crystal & theory & remark & result \\
\hline
amorphous Ge31As22S26Se21 & r2SCAN+rVV10 & a learned potential made the glass & harmonic heat capacity (100 K) 0.238 J/(g K); harmonic heat capacity (150 K) 0.298 J/(g K); harmonic heat capacity (200 K) 0.331 J/(g K); harmonic heat capacity (250 K) 0.349 J/(g K); harmonic heat capacity (300 K) 0.361 J/(g K); harmonic heat capacity (400 K) 0.373 J/(g K) \\
silicon oxynitride glass (SiO₁.₂₁₇N₀.₅₂₂) & r2SCAN+rVV10 & a learned potential made the glass; the cells have voids & harmonic heat capacity (100 K) 0.223 J/(g K); harmonic heat capacity (150 K) 0.375 J/(g K); harmonic heat capacity (200 K) 0.507 J/(g K); harmonic heat capacity (250 K) 0.621 J/(g K); harmonic heat capacity (300 K) 0.717 J/(g K); harmonic heat capacity (400 K) 0.865 J/(g K) \\
amorphous B69Si23Ca8 oxide & r2SCAN+rVV10 & a learned potential made the glass & harmonic heat capacity (500 K) 1.11 J/(g K); harmonic heat capacity (600 K) 1.20 J/(g K) \\
silicon aluminum oxynitride glass (Si₀.₇Al₀.₃O₁.₁₀₅N₀.₄₉₇) & r2SCAN+rVV10 & a learned potential made the glass & harmonic heat capacity (100 K) 0.215 J/(g K); harmonic heat capacity (150 K) 0.374 J/(g K); harmonic heat capacity (200 K) 0.514 J/(g K); harmonic heat capacity (250 K) 0.633 J/(g K); harmonic heat capacity (300 K) 0.732 J/(g K); harmonic heat capacity (400 K) 0.880 J/(g K) \\
non-crystalline Co₀.₆₆B₀.₃₄ & DFT (r2SCAN) & a learned potential made the glass & harmonic heat capacity (100 K) 0.214 J/(g K); harmonic heat capacity (150 K) 0.321 J/(g K); harmonic heat capacity (200 K) 0.393 J/(g K); harmonic heat capacity (250 K) 0.442 J/(g K); harmonic heat capacity (300 K) 0.475 J/(g K); harmonic heat capacity (400 K) 0.517 J/(g K) \\
Se₀.₆₆As₀.₂Ge₀.₁₄ glass & r2SCAN+rVV10 & a learned potential made the glass & harmonic heat capacity (100 K) 0.220 J/(g K); harmonic heat capacity (150 K) 0.264 J/(g K); harmonic heat capacity (200 K) 0.286 J/(g K); harmonic heat capacity (250 K) 0.298 J/(g K); harmonic heat capacity (300 K) 0.305 J/(g K); harmonic heat capacity (400 K) 0.313 J/(g K) \\
Se₀.₆₈Ge₀.₁₇Te₀.₁₅ glass & r2SCAN+rVV10 & a learned potential made the glass & harmonic heat capacity (100 K) 0.209 J/(g K); harmonic heat capacity (150 K) 0.245 J/(g K); harmonic heat capacity (200 K) 0.263 J/(g K); harmonic heat capacity (250 K) 0.273 J/(g K); harmonic heat capacity (300 K) 0.279 J/(g K); harmonic heat capacity (400 K) 0.285 J/(g K) \\
non-crystalline W₀.₆₂Ni₀.₁₄Nb₀.₁₃Mo₀.₁₁ & DFT (r2SCAN) & a learned potential made the glass; some cells are partly ordered & harmonic heat capacity (100 K) 0.117 J/(g K); harmonic heat capacity (150 K) 0.143 J/(g K); harmonic heat capacity (200 K) 0.154 J/(g K); harmonic heat capacity (250 K) 0.160 J/(g K); harmonic heat capacity (300 K) 0.164 J/(g K); harmonic heat capacity (400 K) 0.167 J/(g K) \\